Q: What does rev-vdW-DF2 give for adsorbed CHCHCHCCHCH on Rh(100)?
A: The shortest bond from adsorbate C to surface Rh is 1.97 Å and the longest C-C bond length within the adsorbate is 1.45 Å.